Simulation summary

- rhombohedral C12H30IKN6O6 (space group R-3): r2SCAN+rVV10 EFG Vzz (I) 0.57 ×10²¹ V/m², quadrupole asymmetry parameter for iodine 0.00, magnitude of e²qQ/h at the I site 9.50 MHz, highest ν_NQR(I) 2.85 MHz
- CuSeO4·5H2O (space group P-1): r2SCAN+U+rVV10 EFG Vzz (Se) 1.80 ×10²¹ V/m², quadrupole asymmetry parameter for selenium 0.61
- tetragonal Cs2TlHCl6 (space group I4mm): r2SCAN+rVV10 EFG Vzz (Cs) -1.06 ×10²¹ V/m², quadrupole asymmetry parameter for cesium 0.01, magnitude of e²qQ/h at the Cs site 0.088 MHz, highest ν_NQR(Cs) 0.019 MHz, EFG Vzz (Tl) 15.2 ×10²¹ V/m², quadrupole asymmetry parameter for thallium 0.00
- triclinic Gd2GeO4(CO3) (space group P-1): DFT (r2SCAN) EFG Vzz (Ge) 5.57 ×10²¹ V/m², quadrupole asymmetry parameter for germanium 0.39, magnitude of e²qQ/h at the Ge site 26.4 MHz, highest ν_NQR(Ge) 4.34 MHz, EFG Vzz (C) 3.05 ×10²¹ V/m², quadrupole asymmetry parameter for carbon 0.11
- monoclinic Ba6Y2Fe4O15 (space group P2/c): r2SCAN+U EFG Vzz (Y) -5.08 ×10²¹ V/m², quadrupole asymmetry parameter for yttrium 0.56
- triclinic Na2NbSe3 (space group P-1): DFT (r2SCAN) EFG Vzz (Nb) 6.15 ×10²¹ V/m², quadrupole asymmetry parameter for niobium 0.31, magnitude of e²qQ/h at the Nb site 47.6 MHz, highest ν_NQR(Nb) 7.87 MHz
- orthorhombic Mg2Ag2Ga (space group Cmc2_1): DFT (r2SCAN) EFG Vzz (Ga) 6.39 ×10²¹ V/m², quadrupole asymmetry parameter for gallium 0.13, magnitude of e²qQ/h at the Ga site 26.4 MHz, highest ν_NQR(Ga) 13.2 MHz
- triclinic C13H13BrN2O3 (space group P-1): r2SCAN+rVV10 EFG Vzz (Br) 73.3 ×10²¹ V/m², quadrupole asymmetry parameter for bromine 0.12, magnitude of e²qQ/h at the Br site 548 MHz, highest ν_NQR(Br) 274 MHz
- monoclinic Na3NpSn2Se6 (space group C2/m): r2SCAN+rVV10 EFG Vzz (Sn) -0.28 ×10²¹ V/m², quadrupole asymmetry parameter for tin 0.64
- monoclinic BaLa4Te5 (space group C2/m): r2SCAN+rVV10 EFG Vzz (Ba) 1.38 ×10²¹ V/m², quadrupole asymmetry parameter for barium 0.23, magnitude of e²qQ/h at the Ba site 7.90 MHz, highest ν_NQR(Ba) 3.98 MHz
- triclinic Ca2FeAl2Si4BO16 (space group P-1): r2SCAN+U EFG Vzz (Fe) 3.38 ×10²¹ V/m², quadrupole asymmetry parameter for iron 0.58, EFG Vzz (B) -0.93 ×10²¹ V/m², quadrupole asymmetry parameter for boron 0.63, magnitude of e²qQ/h at the B site 0.912 MHz, highest ν_NQR(B) 0.485 MHz
- orthorhombic BiZrO4 (space group Cmmm): DFT (r2SCAN) EFG Vzz (Bi) -11.7 ×10²¹ V/m², quadrupole asymmetry parameter for bismuth 0.46, magnitude of e²qQ/h at the Bi site 119 MHz, highest ν_NQR(Bi) 19.5 MHz, EFG Vzz (Zr) 9.76 ×10²¹ V/m², quadrupole asymmetry parameter for zirconium 0.35
- NbMn2Pd8 (space group C2/m): DFT (r2SCAN) EFG Vzz (Nb) 1.13 ×10²¹ V/m², quadrupole asymmetry parameter for niobium 0.68, magnitude of e²qQ/h at the Nb site 8.74 MHz, highest ν_NQR(Nb) 1.40 MHz, EFG Vzz (Mn) -1.39 ×10²¹ V/m², quadrupole asymmetry parameter for manganese 0.88
- tetragonal La2RhIrAs2O2 (space group P-4m2): DFT (r2SCAN) EFG Vzz (As) -6.11 ×10²¹ V/m², quadrupole asymmetry parameter for arsenic 0.13, magnitude of e²qQ/h at the As site 46.0 MHz, highest ν_NQR(As) 23.0 MHz
- orthorhombic SrSnOTe (space group Pbcm): r2SCAN+rVV10 EFG Vzz (Sr) 7.17 ×10²¹ V/m², quadrupole asymmetry parameter for strontium 0.23, magnitude of e²qQ/h at the Sr site 52.9 MHz, highest ν_NQR(Sr) 8.77 MHz, EFG Vzz (Sn) -22.2 ×10²¹ V/m², quadrupole asymmetry parameter for tin 0.04
- tetragonal CaLa4Mg5 (space group P4/mmm): DFT (r2SCAN) EFG Vzz (Ca) -0.76 ×10²¹ V/m², quadrupole asymmetry parameter for calcium 0.00, magnitude of e²qQ/h at the Ca site 0.746 MHz, highest ν_NQR(Ca) 0.160 MHz